Computed values

the aqueous oxidation of the Ge-Ge bond of GeH2F-GeH3 (a cluster model of germanium) by peracetic acid, 3 further explicit waters, etchant at 1 mol/L, multistep oxidation by ωB97M-V/C-PCM//B3LYP-D4 (remark: this method missed its lab check; in ωB97M-V/SMD it lies below a neighboring minimum, so is no barrier from that side) → ΔG‡(TS1) relative to separated reactants (Ge–O formation + 2 H transfers, 25 °C) 65.0 kJ mol⁻¹
oxidative attack of aqueous HO₂⁻ on the Ge–Si bond of the GeF₃–SiH₃ cluster model of SiGe, 3 extra explicit H2O, [etchant] = 1 M, multistep oxidation pathway by ωB97M-V/C-PCM//B3LYP-D4 (remark: this method missed its lab check; no saddle was found, so a constrained structure stands in for it; in ωB97M-V/SMD it lies below a neighboring minimum, so is no barrier from that side) → Gibbs energy of the first transition state relative to the separated reactants (Si-O forms and Ge-Si breaks, 25 °C) 4.6 kJ/mol